Calculated properties

triclinic ordered Al0.25In1.75O3 (space group P1, triclinic) by DFT-PBEsol → average nearest-neighbor distance around Al (CN = 6) 1.977 angstrom
triclinic ordered Al1.25In0.75O3 (space group P1, triclinic) by DFT-PBE → average nearest-neighbor distance around Al (CN = 6) 1.963 angstrom